Simulation summary

| crystal | case | functional | remark | E_form, charge state 0 [eV] |
|---|---|---|---|---|
| N_O in amorphous In-Ga-Zn-O (In:Ga:Zn = 10:1:1) | O site originally coordinated by Ga (1.83 Å), Zn (1.94 Å) and In (2.13 Å), EF at the CBM, referenced to ½N2 and ½O2 | DFT-r2SCAN | a learned potential made the glass; not checked against measurements, and a related check on crystals missed; a single hole may be bound too weakly; one site in one model; may include the glass's own relaxation | 4.59 |